face-centered cubic aluminum(100) contact on bixbyite lutetium oxide (110)
functional: r2SCAN+rVV10 with HSE06 band edges
remark: this method failed a lab check: a barrier's change between two metals on one substrate
n-type barrier height: 1.09 eV
p-type barrier height: 4.63 eV

HfC on AlSb(110)
functional: r2SCAN with HSE06 band edges
remark: this method failed a lab check: a barrier's change between two contacts on one III–V crystal; this method failed a lab check: a barrier's change between two nitrides or other such compounds on Si or Ge
n-type barrier height: 0.723 eV
p-type barrier height: 0.848 eV

CsCl-type HoRh(100) contact on monoclinic zirconia(11-1)
functional: r2SCAN+rVV10 with HSE06 band edges
remark: this method failed a lab check: a barrier's change between two metals on one substrate; 4f levels left out
n-type barrier height: 0.754 eV
p-type barrier height: 4.45 eV

beryllium telluride (001) with a lithium overlayer
functional: r2SCAN with HSE06 band edges
remark: this method failed a lab check: a barrier's change between two contacts on one III–V crystal; this method failed a lab check: a barrier's change between two nitrides or other such compounds on Si or Ge
n-type barrier height: 0.480 eV
p-type barrier height: 1.93 eV

face-centered cubic platinum(110) contact on chalcopyrite magnesium germanium phosphide (110)
functional: r2SCAN+rVV10 with HSE06 band edges
remark: this method failed a lab check: a barrier's change between two metals on one substrate
n-type barrier height: 0.917 eV
p-type barrier height: 1.17 eV

bct indium(101) contact on cubic strontium titanate (100)
functional: r2SCAN+rVV10 with HSE06 band edges
remark: this method failed a lab check: a barrier's change between two metals on one substrate
n-type barrier height: 0.454 eV
p-type barrier height: 2.88 eV

film of rhenium(0001) on scheelite-type hafnium germanate (001)
functional: r2SCAN+rVV10 with HSE06 band edges
n-type barrier height: 2.13 eV

ML zirconium nitride chloride contacted by tantalum disulfide
functional: r2SCAN+rVV10 with HSE06 band edges
remark: this method failed a lab check: a barrier's change between two contacts, against spectra
n-type barrier height: 1.49 eV
p-type barrier height: 1.39 eV

indium arsenide (001) with a rhodium silicide overlayer
functional: r2SCAN with HSE06 band edges
remark: this method failed a lab check: a barrier's change between two contacts on one III–V crystal; this method failed a lab check: a barrier's change between two nitrides or other such compounds on Si or Ge
n-type barrier height: -0.334 eV
p-type barrier height: 0.583 eV

titanium disilicide (010) (Cmcm) contact on rhombohedral barium hexafluorostannate (11-20)
functional: r2SCAN+rVV10 with HSE06 band edges
remark: this method failed a lab check: a barrier's change between two metals on one substrate
n-type barrier height: 0.844 eV
p-type barrier height: 6.91 eV

cubic titanium nitride (100) contact on cubic cesium fluoride (100)
functional: r2SCAN+rVV10 with HSE06 band edges
remark: this method failed a lab check: a barrier's change between two metals on one substrate
n-type barrier height: 0.317 eV
p-type barrier height: 7.03 eV

gallium phosphide (001) with a tantalum disilicide overlayer
functional: r2SCAN with HSE06 band edges
remark: this method failed a lab check: a barrier's change between two contacts on one III–V crystal; this method failed a lab check: a barrier's change between two nitrides or other such compounds on Si or Ge
n-type barrier height: 1.32 eV
p-type barrier height: 0.911 eV